Calculated properties

compound, symmetry, case, theory, result
Al3 Ni1(110) surface, "Pnma, #62", no spin, DFT-r2SCAN, surface energy 1.4 J m-2
sodalite-type Ca4Al6O13, -, -, DFT-r2SCAN, net magnetic moment μ 0.0 Bohr magnetons per atom